First-principles data

| formula | space group | system | functional | remark | result |
|---|---|---|---|---|---|
| pristine C54 TiSi<sub>2</sub>(001) | - | O atom (in C6MoO5; bonded to C, and to Ti of the surface) of reacted Mo(CO)6 (split into C6MoO5 (on Si and Ti) and O (on Si and Ti)), coverage 0.64 per nm² | RPBE ΔSCF on r2SCAN+rVV10 geometries | not checked against measurements; the thin slab distorts; the surface is metastable, as it has a lower form; other products may be lower | O 1s XPS chemical shift (work function of the adsorbate-free surface added) from O bound to C in gas-phase molybdenum hexacarbonyl -2.89 eV |
| non-crystalline In-Ga oxide of metal composition In:Ga = 2:1 | - | O atom (neighbours Ga at 1.86 Å (which has 4 O), In at 2.25 Å (5 O), In at 2.35 Å (6 O), In at 2.41 Å (6 O); 2.4 Å from the defect) at an O vacancy (charge 0; the missing O was bonded to 1 In and 2 Ga; nearest metals Ga at 1.7 Å, Ga at 2.0 Å, In at 2.4 Å, In at 2.9 Å and Ga at 3.7 Å) | LAK ΔSCF on r2SCAN geometries | not checked against measurements; a learned potential made the glass; it may ionize in a larger cell | O 1s BE shift vs. mean O BE of the defect-free film 0.03 eV |
| amorphous ZrO<sub>2</sub> film on amorphous Al<sub>2</sub>O<sub>3</sub> | - | O atom (bonded to 3 Zr at 2.02 to 2.65 Å; 5.3 Å from the defect's centre; 5.2 Å into the amorphous ZrO2 from the other interface) at an O vacancy (charge +2; 1.8 Å into the amorphous ZrO2 from the interface) in a stack | r2SCAN ΔSCF on HSE06 geometries | atoms' shifts narrowly missed their lab check; one small model of the interface; includes a wider rearrangement of the stack | O 1s core-level shift relative to the same atom in the defect-free structure 0.51 eV |
| non-crystalline In-Ga oxide of metal composition In:Ga = 1:2 | - | O atom (neighbours Ga at 1.80 Å (which has 4 O), Ga at 1.85 Å (4 O), In at 2.39 Å (6 O)), defect-free, quenched sample 6 | HSE06 ΔSCF on r2SCAN geometries | not checked against measurements; a learned potential made the glass | O 1s BE shift vs. mean O BE of the defect-free film 0.13 eV |
| m-hafnium oxide | - | O-site S neighboring Hf-site In, charge +1, on the O site with 3 Hf at 2.04 to 2.14 Å, atom: O with 1 S at 1.71 Å, 2 Hf at 2.13 to 2.19 Å and 1 In at 2.47 Å, 1.7 Å from the defect | HSE06 ΔSCF on r2SCAN geometries | such values missed their lab check | O 1s BE shift referenced to the same crystallographic site in the pristine host 2.11 eV; O 1s core-level shift with respect to the site-averaged pristine bulk value 1.85 eV |
| non-crystalline In-Zn oxide of metal composition In:Zn = 5:1 | - | O atom (of a hydroxyl; neighbours In at 2.14 Å (which has 5 O), In at 2.15 Å (6 O); H at 1.000 Å; 1.0 Å from the defect) at interstitial H (charge -1; as a hydroxyl; nearest metals In at 2.6 Å, In at 2.7 Å, In at 2.7 Å, In at 3.0 Å and In at 3.1 Å) | HSE06 ΔSCF on r2SCAN geometries | a learned potential made the glass; it may ionize in a larger cell; metals trap two of the electrons, and in HSE06 such forms are almost never as stable as charge +1; includes a lasting rearrangement of the glass; without the cell's charged background, about 0.2 eV higher per unit of positive charge | O 1s BE shift vs. mean O BE of the defect-free film 0.21 eV |
| amorphous HfO<sub>2</sub> film on amorphous Al<sub>2</sub>O<sub>3</sub> | - | O atom (bonded to 4 Hf at 2.11 to 2.53 Å; 4.5 Å from the defect's centre; 3.4 Å into the amorphous HfO2 from the other interface) at an O vacancy (charge +2; 4.1 Å into the amorphous HfO2 from the interface) in a stack | PBEsol ΔSCF on HSE06 geometries | atoms' shifts narrowly missed their lab check; one small model of the interface | O 1s core-level shift relative to the same atom in the defect-free structure 0.31 eV; initial-state part of the defect-induced O 1s BE shift (same atom, with vs. without the defect) 0.39 eV; final-state contribution to the O 1s core-level shift relative to the same atom without the defect -0.08 eV |
| monoclinic-phase HfO<sub>2</sub>(010) between two Pt(111) electrodes | - | O atom (bonded to 4 Hf at 2.08 to 2.30 Å; 3.8 Å from the defect's centre; 4.1 Å into the monoclinic HfO2(010) from the electrode's outer plane) at interstitial N (1.2 Å outside the electrode's outer plane) in a stack | PBEsol ΔSCF on r2SCAN geometries | atoms' shifts narrowly missed their lab check; one small model of the interface; the shift's zero is unsure by a few tenths of an eV | ΔBE(O 1s) vs. the defect-free m-HfO<sub>2</sub>(010) mean at 3–5.5 Å from the metal 0.19 eV; O 1s core-level shift in the initial-state approximation, referenced to the average over sites 3–5.5 Å from the metal in defect-free m-HfO<sub>2</sub>(010) 0.14 eV; O 1s ΔBE, final-state part (ref. mean line 3–5.5 Å from the metal in defect-free m-HfO<sub>2</sub>(010)) 0.05 eV |
| amorphous HfO<sub>2</sub> film on amorphous InGa<sub>3</sub>Zn<sub>2</sub>O<sub>8</sub> | - | O atom (bonded to 1 Ga at 1.82 Å and 2 Zn at 1.84 to 1.93 Å; 4.4 Å from the defect's centre; 1.3 Å into the amorphous InGa3Zn2O8 from the interface) at an O vacancy with added N (charge -1; 1.0 Å into the amorphous HfO2 from the interface) in a stack | r2SCAN ΔSCF on HSE06 geometries | atoms' shifts narrowly missed their lab check; one small model of the interface | O 1s core-electron binding energy shift (ΔCEBE), zeroed at the interior average of the amorphous InGa<sub>3</sub>Zn<sub>2</sub>O<sub>8</sub> film without the defect -1.10 eV |
| cubic yttrium oxide | Ia-3, No. 206 | Y-site Si neighboring Y-site Al, charge +1, on the Y site with 6 O at 2.28 Å and the Y site with 6 O at 2.25 to 2.33 Å, atom: O with 1 Si at 1.66 Å and 2 Y at 2.42 to 2.47 Å, 1.7 Å from the defect | PBEsol ΔSCF on r2SCAN geometries | such values missed their lab check | ΔE<sub>B</sub>(O 1s) relative to the perfect crystal 0.70 eV |
| amorphous In-Ga-Zn oxide (In:Ga:Zn = 10:1:1) | - | O atom (of a hydroxyl; neighbours In at 2.19 Å (which has 6 O), In at 2.20 Å (4 O); H at 0.992 Å; 0.99 Å from the defect) at interstitial H (charge -1; as a hydroxyl; nearest metals In at 2.7 Å, In at 2.8 Å, In at 2.8 Å, In at 3.0 Å and In at 3.0 Å) | LAK ΔSCF on r2SCAN geometries | a learned potential made the glass; metals trap two of the electrons, and in HSE06 such forms are almost never as stable as charge +1; includes a lasting rearrangement of the glass; without the cell's charged background, about 0.2 eV higher per unit of positive charge | O 1s BE shift vs. mean O BE of the defect-free film 0.65 eV |
| OSiMe3- and OH-terminated amorphous SiO<sub>2</sub> (2.1 and 2.1 per nm², respectively) | - | O atom (in O2; bonded to O, and to C of the surface) of reacted O2 (turned into CH3O2 (with CH3 from the slab, on Si)), coverage 0.69 per nm² | r2SCAN ΔSCF on r2SCAN+rVV10 geometries | not checked against measurements; one small patch, and a learned potential made the glass; the surface is metastable, as it has a lower form; other products may be lower; less sure, as electrons probably drifted into a level that the hole pulls down | O 1s core-level shift with respect to O bound to 2 H atoms in gaseous H<sub>2</sub>O -1.35 eV; O 1s final-state shift (screening part only) vs. O bonded to 2 H in H<sub>2</sub>O(g) -2.78 eV |
| model 2 of the GeO<sub>2</sub>/Ge(001) interface | - | O atom (bonded to 2 Ge at 1.73 to 1.88 Å with an angle of 138°; 0.0 Å from the defect's centre; 4.4 Å into the amorphous GeO2 from the interface) at an O dangling bond (backed by one Ge) (charge -1; 4.4 Å into the amorphous GeO2 from the interface) in a stack | r2SCAN ΔSCF on HSE06 geometries | atoms' shifts narrowly missed their lab check; one small model of the interface | O 1s core-level shift relative to the same atom in the defect-free structure -1.46 eV |
| zircon-type hafnium silicate | - | Si-on-Hf antisite neighboring a Si-on-Hf antisite, charge 0, atom: O with 2 Si at 1.64 to 1.69 Å, 1.7 Å from the defect | PBEsol ΔSCF on r2SCAN geometries | such values missed their lab check | ΔE<sub>B</sub>(O 1s) relative to the perfect crystal 0.11 eV |
| β-Ga2O3 | C2/m | Hf on Ga's site next to Mg on Ga's site, charge 0, on the Ga site with 6 O at 1.94 to 2.07 Å, atom: O with 2 Ga at 1.86 to 2.02 Å, 1 Hf at 2.10 Å and 1 Mg at 2.19 Å, 2.1 Å from the defect | r2SCAN ΔSCF | such values missed their lab check | O 1s BE shift referenced to the same crystallographic site in the pristine host -0.02 eV; O 1s core-level shift with respect to the site-averaged pristine bulk value 0.09 eV; initial-state contribution to the O 1s core-level shift relative to the same site in the perfect crystal -0.20 eV; final-state relaxation contribution to the O 1s BE shift from the perfect-lattice value at the same site 0.18 eV |
| amorphous ZrO<sub>2</sub> film on amorphous SiO<sub>2</sub> | - | O atom (bonded to 3 Zr at 1.96 to 2.18 Å; 3.3 Å from the defect's centre; 1.6 Å into the amorphous ZrO2 from the interface) at an O vacancy (charge +2; 2.8 Å into the amorphous ZrO2 from the interface) in a stack | PBEsol ΔSCF on HSE06 geometries | atoms' shifts narrowly missed their lab check; one small model of the interface; includes a wider rearrangement of the stack; atoms move off their sites | O 1s core-electron binding energy shift (ΔCEBE), zeroed at the interior average of the amorphous ZrO<sub>2</sub> film without the defect 0.51 eV; O 1s initial-state shift with respect to the average binding energy in the interior of the amorphous ZrO<sub>2</sub> without the defect 0.37 eV; O 1s final-state shift, referenced to the mean peak position in the interior of the pristine amorphous ZrO<sub>2</sub> 0.14 eV |
| ZrO<sub>2</sub>/SiO<sub>2</sub> on a (001)-oriented silicon substrate | - | O atom (bonded to 2 Si at 1.61 to 1.70 Å with an angle of 160°; 1.7 Å from the defect's centre; at the Si/SiO2 interface at the channel's lower face) at a Si dangling bond (backed by two Si and one O) (charge -1; 0.1 Å into the Si from the Si/SiO2 interface at the channel's lower face) in a stack | PBEsol ΔSCF on HSE06 geometries | atoms' shifts narrowly missed their lab check; one small model of the interface | O 1s core-electron binding energy (CEBE) minus its mean inside the amorphous SiO<sub>2</sub> on the channel's top face without the defect -2.02 eV; ground-state part of the O 1s core-level binding-energy shift vs. the average line in defect-free a-SiO<sub>2</sub> on the channel's upper face -0.81 eV; final-state (screening) part of the O 1s shift relative to the mean line inside the amorphous SiO<sub>2</sub> on the channel's upper face without the defect -1.21 eV |
| amorphous Al<sub>2</sub>O<sub>3</sub> film on amorphous SiO<sub>2</sub> | - | O atom (bonded to 1 Si at 1.70 Å and 2 Al at 1.78 to 1.86 Å; 4.0 Å from the defect's centre; 0.6 Å into the amorphous Al2O3 from the interface) at an O vacancy with added 2 H (charge +4; 2.4 Å into the amorphous Al2O3 from the interface) in a stack | r2SCAN ΔSCF on HSE06 geometries | atoms' shifts narrowly missed their lab check; one small model of the interface; includes a wider rearrangement of the stack; an unsure alignment; atoms move off their sites; the passivant doesn't stay bonded at the defect | O 1s core-level shift relative to the same atom in the defect-free structure 1.84 eV |
| monoclinic HfO2(001) between Ti3AlC(001) electrodes | - | O atom (bonded to 3 Hf at 2.00 to 2.14 Å; 2.7 Å from the defect's centre; 4.3 Å into the monoclinic HfO2(001) from the electrode's outer plane) at Mg on Hf's site (2.9 Å into the monoclinic HfO2(001) from the electrode's outer plane) in a stack | r2SCAN ΔSCF | atoms' shifts narrowly missed their lab check; one small model of the interface; the stack's own moments are left out | O 1s core-level shift relative to the same atom in the defect-free structure -0.60 eV |
| non-crystalline In-Zn oxide of metal composition In:Zn = 2:1 | - | O atom (neighbours In at 2.04 Å (which has 6 O), In at 2.08 Å (5 O), In at 2.23 Å (3 O); 2.43 Å from the defect) at an O vacancy with one H 2.8 Å away (charge -1; as H on metal; the missing O was bonded to 3 In; the metals nearest to the vacant site are In at 1.4 Å, Zn at 2.0 Å, Zn at 2.4 Å, In at 2.5 Å and Zn at 3.2 Å) | HSE06 ΔSCF on r2SCAN geometries | not checked against measurements; a learned potential made the glass; the structure isn't a minimum in HSE06; it may ionize in a larger cell; metals trap two of the electrons, and in HSE06 such forms are almost never as stable as charge +1; without the cell's charged background, about 0.2 eV higher per unit of positive charge | O 1s BE shift vs. mean O BE of the defect-free film -0.18 eV |
| non-crystalline In-Zn oxide of metal composition In:Zn = 1:5 | - | O atom (neighbours Zn at 1.96 Å (which has 4 O), Zn at 1.99 Å (4 O), Zn at 2.00 Å (4 O), In at 2.12 Å (5 O)), defect-free, quenched sample 5 | r2SCAN ΔSCF | not checked against measurements; a learned potential made the glass | O 1s BE shift vs. mean O BE of the defect-free film 0.01 eV |
| amorphous Al2O3 between W(110) electrodes with 6.2 more O per nm² | - | O atom (bonded to 1 Si at 1.66 Å and 3 Al at 1.96 to 2.05 Å; bonded to the added Si; 3.2 Å into the amorphous Al2O3 from the electrode's outer plane) at Si on Al's site (3.1 Å into the amorphous Al2O3 from the electrode's outer plane) in a stack | r2SCAN ΔSCF | atoms' shifts narrowly missed their lab check; one small model of the interface; the stack has a lower, rebuilt form; includes a wider rearrangement of the stack; the shift's zero is unsure by a few tenths of an eV | E<sub>B</sub>(O 1s) − ⟨E<sub>B</sub>⟩(O 1s in defect-free amorphous Al<sub>2</sub>O<sub>3</sub>, 3–5.5 Å from the metal) 1.10 eV |
| HfO<sub>2</sub>/SiO<sub>2</sub>/Si<sub>0.75</sub>Ge<sub>0.25</sub>(001) (channel strained to Si) | - | O atom (bonded to 2 Si at 1.68 Å with an angle of 158°; 1.2 Å from the defect's centre; 0.5 Å into the Si0.75Ge0.25 from the Si0.75Ge0.25/SiO2 interface at the channel's upper face) at a Si vacancy (charge 0; 1.7 Å into the Si0.75Ge0.25 from the Si0.75Ge0.25/SiO2 interface at the channel's upper face) in a stack | HSE06 ΔSCF | atoms' shifts narrowly missed their lab check; one small model of the interface; the alloy is an ordered stand-in; atoms move off their sites | O 1s core-level shift relative to the same atom in the defect-free structure 0.02 eV |
| α-Al2O3 | R-3c | interstitial Ir, charge +3, atom: O with 3 Al at 1.85 to 2.10 Å and 1 Ir at 1.98 Å, 2.0 Å from the defect | r2SCAN ΔSCF | such values missed their lab check; metastable, as the same atoms form a lower defect | ΔE<sub>B</sub>(O 1s) relative to the perfect crystal 1.45 eV; O 1s BE shift due to initial-state effects, relative to the perfect lattice 1.94 eV; core-hole screening component of the oxygen 1s XPS chemical shift vs. the defect-free crystal -0.49 eV |